First-principles data

Formula  Case  Theory  Minimum tungsten–oxygen separation r_min [angstrom]  Bond-stretching force constant k between W and its nearest O neighbor [eV/Å²]  Distance between W and its 2nd closest neighboring O atom [angstrom]  k_stretch(W–O) for the 2nd closest O atom to W [eV/Å²]  3rd shortest W–O interatomic distance [angstrom]  W–O stretching force constant for the 3rd nearest O atom [eV/Å²]
monoclinic HfO2  W_{Hf} center, charge +2  hybrid DFT (HSE06)  1.86  16.8  1.89  11.3  1.96  8.6